DFT results

When hexagonal Fe3Ir (P6_3/mmc) is calculated with the RPA on two polymorphs (on r²SCAN's orbitals), the energy above the other structure by the RPA is 86 meV per atom.
When rhombohedral NaGaO2 (sodium gallate) (R-3m) is calculated with the RPA on two polymorphs (on r²SCAN's orbitals), the energy above the other structure by the RPA is 22 meV per atom.
We ran the RPA on two polymorphs (on r²SCAN's orbitals) on WAl2 (P6422) and found that its energy above the other structure by the RPA is 92 meV per atom.